compound	system	theory	remark	result
amorphous WO₃ with 4.1 OH/nm² (model of the native oxide on W)	MoCl5 adsorbed on a full inhibitor layer of ethanol (bound by EtOH + OH* → C2H5O* + H2O; 3.4 per nm²), 1.46 nm² cell, gas at 10 Pa	transition-state theory on r2SCAN+rVV10	not checked against measurements; one patch of a glass that a learned potential made; with estimated vibrations	log10 of the equilibrium fractional coverage by the intact molecule at 400 °C, ignoring reactions -5.8
hydroxylated monoclinic HfO2(-111), with 2.3 terminal OH and 2.3 bridging OH per nm²	MoF6 adsorbed, 1.31 nm² cell, gas at 10 Pa	transition-state theory on r2SCAN+rVV10	not checked against measurements; includes a rearrangement of the surface; the adsorbed molecule has a nearly broken bond; the reference surface relaxed to a lower form	log10 of the equilibrium fractional coverage by the intact molecule at 250 °C, ignoring reactions 0.0
bare W(110)	dicarbonyl(methylcyclopentadienyl)(nitrosyl)molybdenum adsorbed on a full inhibitor layer of aniline (bound by aniline → C6H6N* + ½ H2; 2.7 per nm²), less one molecule per cell,, 1.48 nm² cell, gas at 10 Pa	transition-state theory on r2SCAN+rVV10	not checked against measurements; with estimated vibrations	log10 of the equilibrium fractional coverage by the intact molecule at 250 °C, ignoring reactions -6.2
amorphous InGaZnO4 with 6.9 OH per nm²	tricarbonyl(trimethylenemethane)ruthenium adsorbed on a full inhibitor layer of aniline (bound by aniline + OH* → C6H6N* + H2O; 4.3 per nm²), 1.16 nm² cell, gas at 10 Pa	transition-state theory on HSE06-D3(BJ)//r2SCAN+rVV10	not checked against measurements; one patch of a glass that a learned potential made; the slab has a lower form; with estimated vibrations	log10 of the equilibrium fractional coverage by the intact molecule at 250 °C, ignoring reactions -9.1
Si(100)-(2×1), with one H on each dimer atom, carrying the product of Ru(PhEt)(Et-chd) → Ru(PhEt)* + Et-chd	H2 adsorbed, 1.18 nm² cell, gas at 10 Pa	transition-state theory on HSE06-D3(BJ)//r2SCAN+rVV10	not checked against measurements; the precursor's own reaction is doubtful	log10 of the equilibrium fractional coverage by the intact molecule at 250 °C, ignoring reactions -7.0
clean TiN(100) surface	trimethylindium adsorbed on a full inhibitor layer of aniline (bound by aniline → C6H6N* + ½ H2; 4.5 per nm²), 1.78 nm² cell, gas at 10 Pa	transition-state theory on optB88-vdW//r2SCAN+rVV10	not checked against measurements; with estimated vibrations	log10 of the equilibrium fractional coverage by the intact molecule at 250 °C, ignoring reactions -7.2
clean (0001) surface of ruthenium	bis(ethylcyclopentadienyl)ruthenium adsorbed on a full inhibitor layer of FC6H4NH2 (bound by FC6H4NH2 → C6H5NF* + ½ H2; 2.5 per nm²), less one molecule per cell,, 1.57 nm² cell, gas at 10 Pa	transition-state theory on optB88-vdW//r2SCAN+rVV10	not checked against measurements; with estimated vibrations	log10 of the equilibrium fractional coverage by the intact molecule at 250 °C, ignoring reactions -3.9
amorphous Al2O3 with 7.2 OH per nm²	H2 adsorbed on a full inhibitor layer of butyltrihydroxysilane (bound by Si(nBu)(OH)3 + OH* → SiC4H11O3* + H2O; 3.6 per nm²), 1.11 nm² cell, gas at 10 Pa	transition-state theory on rev-vdW-DF2//r2SCAN+rVV10	r2SCAN+rVV10 missed its lab check on layers' densities and losses; one patch of a glass that a learned potential made; the slab has a lower form	log10 of the equilibrium fractional coverage by the intact molecule at 250 °C, ignoring reactions -7.7
clean (110) surface of molybdenum	MoOF4 adsorbed on a full inhibitor layer of acetic acid (bound by AcOH → C2H3O* + O* + ½ H2; 3.9 per nm²), 1.54 nm² cell, gas at 10 Pa	transition-state theory on rev-vdW-DF2//r2SCAN+rVV10	not checked against measurements; with estimated vibrations	log10 of the equilibrium fractional coverage by the intact molecule at 400 °C, ignoring reactions -3.7
amorphous Si3N4 with 4.3 F and 4.3 NH per nm²	(1-ethyl-1,4-cyclohexadiene)(ethylbenzene)ruthenium adsorbed, 1.16 nm² cell, gas at 10 Pa	transition-state theory on ωB97M-V//r2SCAN+rVV10	not checked against measurements; crowded by its periodic images; one patch of a glass that a learned potential made; the slab has a lower form	log10 of the equilibrium fractional coverage by the intact molecule at 250 °C, ignoring reactions -4.7
bare Co(0001)	bis(ethylbenzene)molybdenum adsorbed, 1.47 nm² cell, gas at 10 Pa	transition-state theory on optB88-vdW//r2SCAN+rVV10	not checked against measurements; a structure isn't fully relaxed; the adsorbed molecule has a nearly broken bond	log10 of the equilibrium fractional coverage by the intact molecule at 250 °C, ignoring reactions 0.0
amorphous MoO₃ with an OH density of 4.1 nm⁻², as a model of native Mo oxide	H2O adsorbed on a full inhibitor layer of butanethiol (bound by BuSH + OH* → C4H9S* + H2O; 4.1 per nm²), 1.46 nm² cell, gas at 10 Pa	transition-state theory on optB88-vdW//r2SCAN+rVV10	r2SCAN+rVV10 missed its lab check on layers' densities and losses; one patch of a glass that a learned potential made	log10 of the equilibrium fractional coverage by the intact molecule at 250 °C, ignoring reactions -7.7